First-principles data

ordered TaSnS3.5Se0.5 (space group P3m1, no. 156) / r2SCAN+D3(BJ) / volume per atom 21.5 Å³ per atom
RhAlCl6 (space group C2, no. 5) / rVV10 / lowest optical phonon frequency at Γ (imaginary shown as negative) 115.1 cm⁻¹
rubidium hydrosulfide (space group I4/m, no. 87) / DFT (PBEsol) / static dielectric constant κ 8.5
WNb2Si2 (space group P4/mbm, no. 127) / DFT (LDA) / electronic DOS in a window of about ±0.2 eV centered on the Fermi energy 0.578 states/eV per atom
ordered Cd0.8Zn0.2Te (space group R3m, no. 160) / DFT (r2SCAN) (remark: without LO-TO splitting) / highest Γ-point phonon frequency 182 cm⁻¹
BaSrLuBiO6 (space group F-43m, no. 216) / DFT (PBEsol) (remark: doubtful: the cell and its end members may not have kept one structure) / ΔH_mix relative to Ba2LuBiO6 (Fm-3m) and Sr2LuBiO6 (Fm-3m) 1.949 meV atom⁻¹
K2TiRuO6 (space group Fm-3m, no. 225) / SevenNet-0 (machine-learned potential) / bulk modulus K 169 GPa
AcLuS3 (space group Cmcm, no. 63) / DFT (r2SCAN) / lowest optical phonon frequency at Γ (imaginary shown as negative) 53.63 cm⁻¹